Ge<sub>3</sub>Si in R3m, -2% (10-10) biaxial strain by hybrid DFT (HSE06) => theoretical minimum vertical band gap 0.801 eV
GaAl<sub>3</sub>N<sub>4</sub> in P-4m2, under biaxial strain of -3.6% in the (110) plane, other dimensions fixed by DFT (r2SCAN) => CBM effective mass 0.37 m0
Ga<sub>3</sub>AsSb<sub>2</sub> in Imm2 by RPBE => lowest zone-center optical phonon frequency (negative if imaginary) 58.22 1/cm
Mg2OsH6 in Fm-3m by PET-OMAD-S (machine-learned potential) => V/N 8 Å³/atom
Mg<sub>2</sub>Zn<sub>2</sub>SeTe<sub>3</sub> in Fmm2 by DFT-PBE => directionally averaged hole effective mass (harmonic mean) 0.325 m0
SrVBi<sub>2</sub> in I4/mmm by DFT-PBEsol => second-order elastic constant C<sub>13</sub> 28.64 GPa, second-order elastic constant C<sub>33</sub> 48.38 GPa, second-order elastic constant C<sub>44</sub> 24.33 GPa, maximum local spin moment 2.512 μ_B
PbSc<sub>2</sub>ZrO<sub>6</sub> in R32 by LAK => theoretical minimum vertical band gap 2.931 eV
Zn<sub>2</sub>InAl<sub>3</sub>O<sub>8</sub> in R-3m by SevenNet-0 (machine-learned potential) => shear modulus (VRH average) 75.90 GPa, VRH Young's modulus 197.9 GPa, second-order elastic constant C<sub>11</sub> 281.7 GPa, second-order elastic constant C<sub>12</sub> 113.5 GPa, second-order elastic constant C<sub>13</sub> 100.4 GPa, second-order elastic constant C<sub>33</sub> 321.8 GPa
SiO2 in P6222, -0.8% biaxial strain in the (10-10) plane by non-SCC DFTB (tight binding) => elastic strain energy 1.129 meV atom⁻¹, mean in-plane stress σ<sub>∥</sub> (positive = tensile) -1.742 GPa
wurtzite indium(III) antimonide in P6<sub>3</sub>mc by PBE+D3(BJ) => lowest zone-center optical phonon frequency (negative if imaginary) 20.80 1/cm
Mn2AlB2 MAB phase in Cmmm by SevenNet-l3i5 (machine-learned potential) => formation energy from the elements -0.5 eV per atom
NbW<sub>2</sub>MoSe<sub>8</sub> in Pmm2, ε_[001] = +2%, uniaxial by rev-vdW-DF2 => unit-cell parameter a 3.328 angstrom, b-axis length 12.87 angstrom, lattice constant c 5.905 angstrom, mass density 7.801 g/cm^3, ⟨d<sub>NN</sub>⟩ 2.555 angstrom, minimum distance from Se to its nearest neighbors 2.548 angstrom
Pb3ZrTi2O9 in Pmm2, +1% biaxial strain in the (001) plane by DFT-PBEsol => distance from titanium to the furthest atom in its first coordination sphere 2.028 angstrom, strain perpendicular to the (001) plane -1.726 %
Li<sub>2</sub>TaNbO<sub>6</sub> in C2, -1.5% (001) biaxial strain by DFT (LDA) => unit-cell parameter a 4.910 angstrom, b-axis length 9.370 angstrom, lattice constant c 4.940 angstrom, mass density 5.769 g/cm^3, ⟨d<sub>NN</sub>⟩ 1.961 angstrom, minimum distance from Nb to its nearest neighbors 1.934 angstrom
ZrBeSi in P6<sub>3</sub>/mmc, -0.75% (10-10) biaxial strain by hybrid DFT (HSE06) => theoretical energy gap 0.0 eV
BaLaSn<sub>2</sub>O<sub>6</sub> in R32, at a pressure of 12 GPa by CHGNet 0.3.0 (machine-learned potential) => V/N 14 Å³/atom
HfO2 in P42/nmc by DFT (r2SCAN) => theoretical energy gap 4.8 eV [measured: HfO2 (phase not stated): band gap = 5.6 eV]
MoNbS<sub>4</sub> in P-6m2 by PBE+D3(BJ) => V/N 18 Å³/atom
cobalt(II) chloride, atomically thin sheet, +2% in-plane uniaxial strain perpendicular to the shortest lattice vector, other dimensions fixed by DFT (r2SCAN) => maximum local spin moment 2.636 μ_B
B2 TiCo in Pm-3m, ε_[111] = -2.25%, uniaxial by AM05 (remark: doubtful) => theoretical energy gap 0.0 eV [measured: unstrained TiCo (Pm-3m): band gap = 0 eV (a metal, no gap)]
CrHf<sub>4</sub>NbN<sub>6</sub> in P-3m1 by HSEsol => maximum local spin moment 2.425 μ_B
Ga<sub>2</sub>SeS in P-6m2, ε_[11-20] = -1.6%, uniaxial by PBE+D3(BJ) => theoretical energy gap 1.1 eV
BiTiO3 in Pm-3m by DFT-PBEsol => mass density 8.372 g/cm^3, ⟨d<sub>NN</sub>⟩ 2.125 angstrom, unit-cell parameter a 3.925 angstrom, average Ti-site bond length (6 nearest neighbors) 1.962 angstrom
germanium, atomically thin sheet by DFT-PBE => lowest zone-center optical phonon frequency (negative if imaginary) -148.3 1/cm